At the LC-ωPBE-D3(BJ)/SMD//B3LYP-D4 level, the aqueous cleavage of the Sb-O bond of Sb(OH)2-OSb(OH)2 (a cluster model of the native oxide of a III-V compound of Sb) by H3PO4 (3 further explicit waters, etchant at 1 mol/L, associative path) (remark: this method missed its lab check) shows a Gibbs energy of the reactant complex relative to the separated reactants (25 °C) of 2.6 kJ/mol.
According to HSE06 (partly with r2SCAN force constants) + T-matrix and Boltzmann transport, P<sub>Be</sub> in bromellite (BeO) (charge state +1, free-carrier scattering neglected, defect concentration 1 × 10²⁰ cm⁻³, directionally averaged) (remark: the same calculation in r2SCAN missed its lab check on dopants that give free carriers; the defect's scattering is probably a little low; from a small supercell, whose images affect the defect strongly) has a reduction of the lattice thermal conductivity at 300 K of 69 % and an added thermal resistivity at 300 K of 5.7 m K/kW.
At the DFT-r2SCAN level, P<sub>i</sub> migration in TaSi<sub>2</sub> (No. 180) (P replacing Si by kick-out, maximum-energy transition state for migration along [001], coordination of P: 4 Si + 5 Ta, host Si shifted off lattice sites) shows a vibrational energy ħω of P in the fixed host (lowest of three modes) of 26 meV, a vibrational energy ħω of P in the fixed host (middle of three modes) of 40 meV and a vibrational energy ħω of P in the fixed host (highest of three modes) of 47 meV.
At the DFT-r2SCAN level, an In atom (bonded to 5 O; 3.56 Å from the defect) at an O vacancy (charge +2; the missing O was bonded to 3 In; nearest metals In at 2.0 Å, In at 2.3 Å, Zn at 3.3 Å, In at 3.3 Å and In at 3.6 Å) in amorphous In-Zn oxide (In:Zn = 2:1) (remark: such values missed their lab check, which had only other elements; a learned potential made the glass; the structure isn't a minimum in HSE06; includes a lasting rearrangement of the glass) shows a quadrupole coupling C_Q of ¹¹⁵In of 125 MHz and a field-gradient asymmetry η of 0.78.
At the DFT-HSE06 level, the Al<sub>Si</sub>–Al<sub>Si</sub> pair in zircon (ZrSiO<sub>4</sub>) (charge -1, spin 1/2, about Cs symmetry, nucleus: Zr with 8 O at 2.08 to 2.32 Å, 2.22 Å from the atom with the most spin) (remark: this charge is never the stable one; the isotropic part lacks core polarization) shows an axial ⁹¹Zr hyperfine coupling b (A∥ = a + 2b) of 0.55 MHz.
According to HSE06 ΔSCF on r2SCAN geometries, the O atom (of those within 4 Å) whose 1s level changes most at an O vacancy holding one H (charge +1) in amorphous In-Ga-Zn oxide (In:Ga:Zn = 1:4:1) (remark: not checked against measurements; a learned potential made the glass; without the cell's charged background, about 0.2 eV higher per unit of positive charge; some sites include a lasting rearrangement of the glass) has a core-level O 1s binding-energy shift (relative to its element's mean in the defect-free film, mean over 24 sites) of 0.39 eV, a core-level O 1s binding-energy shift (relative to its element's mean in the defect-free film, lowest of 24 sites) of -0.54 eV, a core-level O 1s binding-energy shift (relative to its element's mean in the defect-free film, highest of 24 sites) of 1.08 eV, a core-level O 1s binding-energy shift (relative to its element's mean in the defect-free film, mean over the 3 sites where it's bonded to 2 Ga and 1 Zn) of -0.13 eV and a core-level O 1s binding-energy shift (relative to its element's mean in the defect-free film, mean over the 9 sites where it's bonded to 3 Ga) of 0.58 eV.
At the PBEsol ΔSCF on r2SCAN+rVV10 geometries level, a Cl atom (bonded to 3 Mo of the surface) of the adsorbed product of the step MoO2Cl2 → MoO2Cl* + Cl* on Mo(110), with half a layer of O in threefold hollows (2×1) (coverage 0.89 per nm²) (remark: not checked against measurements; the product may have lower forms) shows a core-level Cl 2p3/2 binding-energy shift (relative to Cl bonded to Mo in gaseous MoO2Cl2, after adding the adsorbate-free surface's work function) of -2.44 eV.
At the PBEsol ΔSCF on r2SCAN+rVV10 geometries level, a C atom (in a molecule with no bond to the surface; bonded to 3 H and Si; one of 2 alike) of intact adsorbed SiMe2Cl2 on OH-terminated amorphous SiO<sub>2</sub> (4.1 OH nm⁻²) (surface concentration Γ = 0.69 nm⁻²) (remark: not checked against measurements; one small patch, and a learned potential made the glass; the surface is metastable, as it has a lower form) shows a core-level C 1s binding-energy shift (relative to C bonded to 3 H and Si in gaseous SiMe2Cl2) of -0.63 eV.
At the HISS level, the Bi<sub>Si</sub>–Ni<sub>i</sub> pair in c-Si (net magnetization 0 μB (q = +1), 1 μB (q = 0)) (remark: the pair isn't bound at some charges; depends on the cell's size) shows a mass-weighted displacement ΔQ between the charge states (+1/0) of 0.46 amu^½ Å and a largest displacement of an atom between the charge states (+1/0) of 0.04 Å.
According to DFT-HSE06, an O atom (bonded to 1 H at 1.00 Å, 1 Ga at 1.90 Å and 1 Zn at 1.95 Å; bonded to the added H; 1.5 Å into the amorphous InGaZnO4 from the interface) at an O vacancy with added 2 H (charge +2; 1.7 Å into the amorphous InGaZnO4 from the interface) in a stack of amorphous Al2O3 on amorphous InGaZnO4 (remark: one small model of the interface) has an intrinsic-atomic-orbital (IAO) charge of O (ground state) of -0.85 e.
According to DFT-r2SCAN, an O atom (bonded to 3 In; to 4 In without the defect; 3.60 Å from the defect) at an O vacancy with one H 2.8 Å away (charge -1; as H on metal; the missing O was bonded to 4 In; the metals nearest to the vacant site are In at 1.8 Å, In at 2.1 Å, In at 2.1 Å, In at 2.6 Å and In at 3.7 Å) in amorphous In2O3 (remark: not checked against measurements; a learned potential made the glass; it may ionize in a larger cell; metals trap two of the electrons, and in HSE06 such forms are almost never as stable as charge +1; without the cell's charged background, about 0.2 eV higher per unit of positive charge; with the core hole its sign may differ) has an initial-state O 1s binding-energy shift (relative to its element's mean in the defect-free film) of 0.03 eV and an initial-state O 1s binding-energy shift (relative to the same atom without the defect) of 0.18 eV.
According to DFT-r2SCAN, InAs (No. 216) (under uniaxial strain perpendicular to (111), in-plane lattice parameters fixed) has a strain energy (at 18% tensile strain) of 219.6 meV/atom.